- noncrystalline SiO2 surface with 4.1 OH per 100 Å², etch step (*O)3SiF + HCl(g) + H2O(g) → (*O)2SiClF + *OH + H2O(g) (HCl breaking the Si-O back bond, with H2O as the proton's relay), attack on the 1.63 Å bond of the Si with pre-reaction bonds to F (1.58 Å) and O (1.60, 1.61, 1.63 Å), in a cell of 1.45 nm²: transition-state theory on rev-vdW-DF2//r2SCAN+rVV10 (remark: r2SCAN+rVV10 missed its lab check on barriers; a lower path may exist; one patch of a glass that a learned potential made; one site of one small amorphous model; the reference surface relaxed to a lower form; the surface is metastable, as it has a lower form) log10 of the rate constant in s⁻¹ for reaction from the adsorbed state at 25 °C -6.0, log10 of the rate constant in s⁻¹ for reaction from the adsorbed state at 250 °C 2.1, log10 of the rate constant in s⁻¹ for reaction from the adsorbed state at 600 °C 6.4
- otherwise H-covered GaN(0001), strained by +3.0% in its plane, reaction NH2* + H* → NH3(g) (recombinative desorption) at two neighbouring top atoms (Ga-NH2 and Ga-H), H on three top atoms in four, 1.11 nm² cell: transition-state theory on r2SCAN+rVV10 (remark: this method missed its lab check on barriers; the products lie above the transition state) log10 of the rate constant in s⁻¹ at 700 °C 6.2, log10 of the rate constant in s⁻¹ at 900 °C 7.3, log10 of the rate constant in s⁻¹ at 1100 °C 8.1
- clean Si(001)-2×1 with rebonded SB steps, reaction PH3(g) → PH2* + H* (dissociative adsorption) at the two atoms of the upper terrace's last dimer (bare Si and bare Si), 4.73 nm² cell: transition-state theory on r2SCAN+rVV10 (remark: this method missed its lab check on barriers; a bare dimer is flat rather than buckled in some state; the steps were kept buckled, though a level form with spins is lower in some methods) log10 of the rate constant in s⁻¹ from the adsorbed state at 1000 °C 9.3
- clean Si(001)-2×1, reaction GeH4(g) → GeH3* + H* (dissociative adsorption; GeH3 goes to the Ge atom and H to the Si atom) at the two atoms of one dimer (bare Si and bare Ge), 2.36 nm² cell: transition-state theory on rev-vdW-DF2//r2SCAN+rVV10 (remark: r2SCAN+rVV10 missed its lab check on barriers) log10 of the rate constant in s⁻¹ from the adsorbed state at 800 °C 10.4, log10 of the rate constant in s⁻¹ from the adsorbed state at 1000 °C 10.7
- fluorinated β-Ga2O3(010), with 11.6 F per nm², ligand transfer F* + HBr → Br* + HF, which hands Br to a top Ga atom (originally bonded to 3 F and 2 O), 1.37 nm² cell: transition-state theory on rev-vdW-DF2//r2SCAN+rVV10 (remark: r2SCAN+rVV10 missed its lab check on barriers; the barrier may be largely the molecule's release from another site; the surface is metastable, as it has a lower form) log10 of the rate constant (s⁻¹) from the adsorbed state at 150 °C 11.3, log10 of the rate constant (s⁻¹) from the adsorbed state at 250 °C 11.6, log10 of the rate constant (s⁻¹) from the adsorbed state at 350 °C 11.8
- β-Si3N4(0001) with surface group densities of 6.0 nm⁻² for OH and 6.0 nm⁻² for NH, etch step (*N)2SiF2 + HF(g) + NH3(g) → (*N)SiF3 + *NH + NH3(g) (HF breaking the Si-N back bond, with NH3 as the proton's relay; once the site has reacted with 1 HF; the site also has a dative bond to *NH2), simulation cell of 1.50 nm²: transition-state theory on RPBE//r2SCAN+rVV10 (remark: r2SCAN+rVV10 missed its lab check on barriers; a higher saddle may lie on the way; a lower adsorbed state, with the proton already passed, may exist; a lower path may exist; a proton is already shared or passed in the adsorbed state; the saddle covers only a later part of the step; the surface is metastable, as it has a lower form) log10 of the rate constant in s⁻¹ for reaction from the adsorbed state at 25 °C -21.7, log10 of the rate constant in s⁻¹ for reaction from the adsorbed state at 250 °C -7.0, log10 of the rate constant in s⁻¹ for reaction from the adsorbed state at 600 °C 0.9
- hydroxylated monoclinic-phase HfO2 (-111), OH site density 2.3 per nm² terminal plus 2.3 per nm² bridging, reaction O-H* + (O)2Hf(NMe2)2* → (O)3Hf(NMe2)* + HNMe2 (later ligand exchange; following O-H* + Hf(NMe2)4 → O-Hf(NMe2)3* + HNMe2 and then O-H* + O-Hf(NMe2)3* → (O)2Hf(NMe2)2* + HNMe2; the grafted Hf is bonded to four O of the surface), A = 1.31 nm² per surface cell: transition-state theory on RPBE//r2SCAN+rVV10 (remark: r2SCAN+rVV10 missed its lab check on barriers; may be largely strain; the products lie above the transition state) log10 of the rate coefficient in s⁻¹ for crossing the barrier from the path's starting point at 100 °C 2.5, log10 of the rate coefficient in s⁻¹ for crossing the barrier from the path's starting point at 200 °C 4.6, log10 of the rate coefficient in s⁻¹ for crossing the barrier from the path's starting point at 300 °C 5.9, log10 of the rate coefficient in s⁻¹ for crossing the barrier from the path's starting point at 400 °C 6.9
- MgF2(110) surface, ligand transfer F* + Si(CH3)4 → CH3* + SiF(CH3)3, which hands CH3 to a top Mg atom (originally bonded to 5 F), surface area of 1.58 nm² per cell: transition-state theory on ωB97M-V//r2SCAN+rVV10 (remark: r2SCAN+rVV10 missed its lab check on barriers) log10 of the rate constant (s⁻¹) from the adsorbed state at 150 °C -16.6, log10 of the rate constant (s⁻¹) from the adsorbed state at 250 °C -10.9, log10 of the rate constant (s⁻¹) from the adsorbed state at 350 °C -7.0
- Ru(0001)-(2×2)-O surface (0.25 ML, hcp sites), reaction Pt(MeCp)Me3 → C9H15Pt* + H* (dissociative adsorption), A = 1.01 nm² per surface cell: transition-state theory on rev-vdW-DF2//r2SCAN+rVV10 (remark: r2SCAN+rVV10 missed its lab check on barriers) log10 of the rate constant in s⁻¹ from the adsorbed state at 100 °C 1.5, log10 of the rate constant in s⁻¹ from the adsorbed state at 200 °C 3.8, log10 of the rate constant in s⁻¹ from the adsorbed state at 300 °C 5.3, log10 of the rate constant in s⁻¹ from the adsorbed state at 400 °C 6.4
- bare bixbyite In2O3(111) surface, ligand transfer O* + NbCl5 → O-NbCl4* + Cl*, which hands Cl to a top In atom (originally bonded to 5 O), surface area of 1.78 nm² per cell: transition-state theory on rev-vdW-DF2//r2SCAN+rVV10 (remark: not checked against measurements; a higher saddle may lie on the way) log10 of the rate constant (s⁻¹) from the adsorbed state at 150 °C -1.0, log10 of the rate constant (s⁻¹) from the adsorbed state at 250 °C 1.4, log10 of the rate constant (s⁻¹) from the adsorbed state at 350 °C 3.1
- Ge(001) 2×1 surface without co-adsorbates, reaction GeH2* → Ge* + H2(g) (elimination from an adsorbed fragment; the group's H leaves with one of its own H atoms) bridging the two atoms of one dimer (Ge and Ge), A = 2.56 nm² per surface cell: transition-state theory on RPBE//r2SCAN+rVV10 (remark: not checked against measurements; the surface rearranged as it relaxed) log10 of the rate constant in s⁻¹ at 300 °C 5.3, log10 of the rate constant in s⁻¹ at 400 °C 6.5, log10 of the rate constant in s⁻¹ at 500 °C 7.4
- otherwise clean silicon (001) surface with 2×1 periodicity and a single carbon atom immediately below the reaction site, reaction SiH2Cl* → SiH2* + Cl* (decomposition of an adsorbed fragment; the group's Cl moves to a surface Si atom that is two bonds from its site, and its Si atom bonds to a surface Si atom that is two bonds from its site) at the two atoms of one dimer (Si-SiH2Cl and Si-Cl), A = 2.36 nm² per surface cell: transition-state theory on rev-vdW-DF2//r2SCAN+rVV10 (remark: r2SCAN+rVV10 missed its lab check on barriers; a state with two lone dangling bonds may have a lower, spin-polarized form; other bonds change too) log10 of the rate constant in s⁻¹ at 400 °C 6.9, log10 of the rate constant in s⁻¹ at 600 °C 8.3, log10 of the rate constant in s⁻¹ at 800 °C 9.2, log10 of the rate constant in s⁻¹ at 1000 °C 9.8
- bare germanium (001) wafer surface, 2×1 reconstructed, reaction B (second layer) + Ge (top layer) → B (top layer) + Ge (second layer) (direct exchange between the top two layers; the two bonded atoms swap places directly, with no adatom or vacancy to help), A = 2.56 nm² per surface cell: transition-state theory on r2SCAN+rVV10 (remark: not checked against measurements; a bare dimer is flat rather than buckled in some state) log10 of the rate constant in s⁻¹ at 300 °C -4.9, log10 of the rate constant in s⁻¹ at 400 °C -2.1, log10 of the rate constant in s⁻¹ at 500 °C -0.1
- bare (0001) surface of α-Al2O3, reaction NH3 → NH2* + H* (dissociative adsorption), A = 1.37 nm² per surface cell: transition-state theory on RPBE//r2SCAN+rVV10 (remark: r2SCAN+rVV10 missed its lab check on barriers) log10 of the rate constant in s⁻¹ from the adsorbed state at 100 °C 0.0, log10 of the rate constant in s⁻¹ from the adsorbed state at 200 °C 2.3, log10 of the rate constant in s⁻¹ from the adsorbed state at 300 °C 3.9, log10 of the rate constant in s⁻¹ from the adsorbed state at 400 °C 5.0
- Ge(001)-(2×1):H, reaction Sn (second layer) + Ge (top layer) → Sn (top layer) + Ge (second layer) (direct exchange between the top two layers; the two bonded atoms swap places directly, with no adatom or vacancy to help), A = 2.56 nm² per surface cell: transition-state theory on rev-vdW-DF2//r2SCAN+rVV10 (remark: not checked against measurements) log10 of the rate constant in s⁻¹ at 300 °C -4.0, log10 of the rate constant in s⁻¹ at 400 °C -1.3, log10 of the rate constant in s⁻¹ at 500 °C 0.8
- monolayer h-BN, reaction HfCl4 → HfCl3* + Cl* (dissociative adsorption), in-plane supercell area of 1.35 nm²: transition-state theory on rev-vdW-DF2//r2SCAN+rVV10 (remark: r2SCAN+rVV10 missed its lab check on barriers; the saddle may be that of another motion) log10 of the rate constant (s⁻¹) for reaction from the adsorbed state at 300 °C -11.0, log10 of the rate constant (s⁻¹) for reaction from the adsorbed state at 400 °C -7.7
- hydroxylated monoclinic ZrO2(-111), with 4.5 bridging OH per nm², reaction O-H* + O-Zr(C5H5)(NMe2)2* → (O)2Zr(C5H5)(NMe2)* + HNMe2 (later ligand exchange; following O-H* + ZrCp(NMe2)3 → O-Zr(C5H5)(NMe2)2* + HNMe2; the grafted Zr is bonded to two O of the surface), 1.33 nm² cell: transition-state theory on r2SCAN+rVV10 (remark: this method missed its lab check on barriers; a higher saddle may lie on the way; may be largely strain) log10 of the rate constant in s⁻¹ at 100 °C 3.5, log10 of the rate constant in s⁻¹ at 200 °C 5.5, log10 of the rate constant in s⁻¹ at 300 °C 6.9, log10 of the rate constant in s⁻¹ at 400 °C 7.8
- Mo(110) + 8.0 F nm⁻² (terrace), etch step *MoOF2 + *F → MoOF3(g) (the Mo is an adatom, and takes F from the terrace), surface area of 1.12 nm² per cell: transition-state theory on RPBE//r2SCAN+rVV10 (remark: not checked against measurements; a structure isn't fully relaxed; the products lie above the transition state) log10 of the barrier-crossing rate constant in s⁻¹ from the initial state, 25 °C 3.8, log10 of the barrier-crossing rate constant in s⁻¹ from the initial state, 250 °C 7.6, log10 of the barrier-crossing rate constant in s⁻¹ from the initial state, 600 °C 9.7
- Rh(111) + 1.0 Br nm⁻² (terrace), etch step *RhBr + *Br → RhBr2(g) (the Rh is an adatom, and takes Br from the terrace), surface area of 0.99 nm² per cell: transition-state theory on rev-vdW-DF2//r2SCAN+rVV10 (remark: not checked against measurements; its electronic state is in doubt; r2SCAN+rVV10's magnetism here may be an artefact; the products lie above the transition state; the saddle may be that of another motion) log10 of the rate constant for crossing the barrier (in s⁻¹) at 25 °C 9.8, log10 of the rate constant for crossing the barrier (in s⁻¹) at 250 °C 10.9, log10 of the rate constant for crossing the barrier (in s⁻¹) at 600 °C 11.5
- NH2/H-terminated AlN(10-10), with one NH2 per surface Al and one H per surface N, reaction N-AlCl2* + NH3 → N-AlCl(NH2)* + HCl (co-reactant's ligand exchange; following N-H* + AlCl3 → N-AlCl2* + HCl; the grafted Al is bonded to one N and two NH2 of the surface), A = 0.93 nm² per surface cell: transition-state theory on HSE06-D3(BJ)//r2SCAN+rVV10 (remark: r2SCAN+rVV10 missed its lab check on barriers; a higher saddle may lie on the way; the products lie above the transition state) log10 of the rate constant in s⁻¹ from the adsorbed state at 300 °C 3.7, log10 of the rate constant in s⁻¹ from the adsorbed state at 400 °C 4.9
- Al(111) + 5.4 Cl nm⁻² (terrace), etch step *AlCl2 + *Cl → AlCl3(g) (the Al is an adatom, and takes Cl from the terrace), surface area of 1.10 nm² per cell: transition-state theory on RPBE//r2SCAN+rVV10 (remark: not checked against measurements; the products lie above the transition state) log10 of the rate constant for crossing the barrier (in s⁻¹) at 25 °C 10.2, log10 of the rate constant for crossing the barrier (in s⁻¹) at 250 °C 11.1, log10 of the rate constant for crossing the barrier (in s⁻¹) at 600 °C 11.6
- Nb(110) + 3.3 F nm⁻² (terrace), etch step *NbF2 + *F → NbF3(g) (the Nb is an adatom, and takes F from the terrace), surface area of 1.23 nm² per cell: transition-state theory on r2SCAN+rVV10 (remark: not checked against measurements; the products lie above the transition state) log10 of the rate constant for crossing the barrier (in s⁻¹) at 25 °C 0.7, log10 of the rate constant for crossing the barrier (in s⁻¹) at 250 °C 6.0, log10 of the rate constant for crossing the barrier (in s⁻¹) at 600 °C 8.8
- Ir(111) + 3.9 F nm⁻² (terrace), etch step *IrF + *F → IrF2(g) (the Ir is an adatom, and takes F from the terrace), surface area of 1.02 nm² per cell: transition-state theory on rev-vdW-DF2//r2SCAN+rVV10 (remark: not checked against measurements; a higher saddle may lie on the way; a structure isn't fully relaxed; the products lie above the transition state) log10 of the rate constant for crossing the barrier (in s⁻¹) at 25 °C 1.6, log10 of the rate constant for crossing the barrier (in s⁻¹) at 250 °C 6.2, log10 of the rate constant for crossing the barrier (in s⁻¹) at 600 °C 8.6
- W(110) + 8.0 O nm⁻² (terrace), etch step *WO2 + *O → WO3(g) (the W is an adatom, and takes O from the terrace), surface area of 1.13 nm² per cell: transition-state theory on r2SCAN+rVV10 (remark: not checked against measurements; a higher saddle may lie on the way; the products lie above the transition state) log10 of the rate constant for crossing the barrier (in s⁻¹) at 25 °C -0.4, log10 of the rate constant for crossing the barrier (in s⁻¹) at 250 °C 5.5, log10 of the rate constant for crossing the barrier (in s⁻¹) at 600 °C 8.6